Simulation summary

| formula | system | functional | remark | infrared band strength per cell, summed over the two in-plane axes [km/mol] |
|---|---|---|---|---|
| amorphous SiO2 with 4.1 OH/nm² | band of the umbrella of CH3 bonded to N (2 modes per cell) at the reacting site before the step O-H* + (O)2Hf(C5H5)(NMe2)* → (O)3Hf(C5H5)* + HNMe2 (earlier: HfCp(NMe2)3 binds at O-H and loses NMe2 as HNMe2, then the grafted group loses NMe2 as HNMe2 to another O-H), lateral cell size 1.5 nm² | PBEsol | not checked against measurements; one small patch, and a learned potential made the glass; rough, from few k-points | 2.0 |